{"formula": "(2×1)-O/Mo(110) with 1/2 ML of O at 3-fold sites", "case": "reaction HfCl4 → HfCl3* + Cl* (dissociative adsorption), lateral cell area of 1.12 nm²", "xc": "r2SCAN+rVV10", "remark": "other bonds change too", "Bader atomic charge Q(Mo) of the reacting atom in the transition-state structure [e]": 0.48, "Bader atomic charge Q(O) of the reacting atom in the transition-state structure [e]": -1.22, "Bader atomic charge Q(Hf) of the reacting atom in the transition-state structure [e]": 2.47, "Bader atomic charge Q(Cl) of the reacting atom in the transition-state structure [e]": -0.63}
{"formula": "clean W(110)", "case": "reaction Mo(NtBu)2(NMe2)2 → Mo(NtBu)2(NMe2)* + NMe2* (Mo(NtBu)2(NMe2)2 = bis(tert-butylimido)bis(dimethylamido)molybdenum), slab cell with a surface area of 1.48 nm²", "xc": "r2SCAN+rVV10", "remark": "the saddle may be that of another motion", "Bader atomic charge of the Mo atom taking part in the reaction, at the transition state [e]": 1.30, "Bader atomic charge of the N atom taking part in the reaction, at the transition state [e]": -1.16}
{"formula": "amorphous Al2O3 with 7.2 OH per nm², carrying the product of Mo(C6H6)2 → Mo(C6H6)* + C6H6", "case": "reaction Mo(C6H6)* + H2 → MoH(C6H6·H)*, 1.11 nm² cell", "xc": "r2SCAN+rVV10", "remark": "one patch of a glass that a learned potential made; the precursor's own reaction is doubtful; the slab has a lower form", "Bader atomic charge of the Mo atom taking part in the reaction, at the transition state [e]": 1.25, "Bader atomic charge of the C atom taking part in the reaction, at the transition state [e]": -0.04}
{"formula": "adsorbate-free α-MoO₃(010)", "case": "ligand transfer O* + NbF5 → O-NbF4* + F*, which hands F to a top Mo atom (originally bonded to 6 O), A = 1.29 nm² per surface cell", "xc": "r2SCAN+rVV10", "remark": "the slab may be too thin", "q_TS(Mo) of the reacting atom (Bader) [e]": 2.89, "q_TS(O) of the reacting atom (Bader) [e]": -1.00, "q_TS(Nb) of the reacting atom (Bader) [e]": 3.05, "q_TS(F) of the reacting atom (Bader) [e]": -0.64}